Computed values

Formula & Space group & Theory & ΔE$_{f}$ [eV/atom] \\
\hline
Ti$_{3}$Mn$_{2}$MgO$_{8}$ & R$\bar{3}$m, #166 & r2SCAN & -2.86 \\
ScV4C5 & R-3m & r2SCAN & -0.55 \\